{"compound": "lithium aluminum disulfide", "space_group": "P6₃/mmc", "method": "evGW@r2SCAN", "calculated smallest direct gap [eV]": 4.300}